Q: What does r2SCAN+rVV10 give for MgBe2Te3 in Cc (remark: without LO-TO splitting)?
A: The highest zone-center phonon is 461 cm-1.

Task: estimate the DFT (r2SCAN) result for Sr3Y(BO3)3 in R-3 (remark: without LO-TO splitting).
Answer: highest zone-center phonon 1317 cm-1